Simulation summary

With DD-PBE0, we obtain for interstitial O in amorphous In-Ga-Zn oxide (In:Ga:Zn = 2:3:1) (remark: a learned potential made the glass; not checked against measurements, and a related check on crystals missed) a standard deviation over sites of the transition level (0/-2) of 0.21 eV and a standard deviation over sites of the transition level above valence band (0/-2) of 0.22 eV.

Calculations on wurtzite AlN co-doped with Ga (12.5% of cation sites) and Lu (12.5% of cation sites) (stress-free, single Al₃₆Ga₆Lu₆N₄₈ special quasirandom structure, collective polarization reversal through the hexagonal-BN-like intermediate) with r2SCAN+rVV10 (remark: this method missed its lab check; real films switch at far lower fields) yield an intrinsic coercive field from the path's steepest slope (forward) of 28.3 MV/cm and an intrinsic coercive field from the path's steepest slope (backward) of 28.7 MV/cm.

With transition-state theory with Eckart tunneling on r2SCAN-D4//ωB97X-D3(BJ), we obtain for the gas-phase abstraction reaction of H atoms with IrH(PF₃)₄ to give Ir(PF₃)₄ and H₂ (remark: not checked against measurements; strong spin-orbit coupling is left out) a log10 of the rate constant in cm³ molecule⁻¹ s⁻¹ (100 °C, high-pressure limit) of -9.2, a log10 of the rate constant in cm³ molecule⁻¹ s⁻¹ (200 °C, high-pressure limit) of -9.4, a log10 of the rate constant in cm³ molecule⁻¹ s⁻¹ (300 °C, high-pressure limit) of -9.6 and a log10 of the rate constant in cm³ molecule⁻¹ s⁻¹ (400 °C, high-pressure limit) of -9.7.

Calculations on the band of the O-H stretch of hydrogen-bonded OH bonded to Si (one mode per cell) at the reacting site after the step O-HfI3* + NH3 → O-HfI2(NH2)* + HI (earlier: HfI4 binds at O-H and loses I as HI) on low-cristobalite SiO₂(101) (single-silanol coverage: 4.9 nm⁻²) (simulation cell of 1.6 nm²) with rev-vdW-DF2 (remark: not checked against measurements; the product may have lower forms) yield an infrared intensity (per cell, field normal to the surface) of 330 km/mol.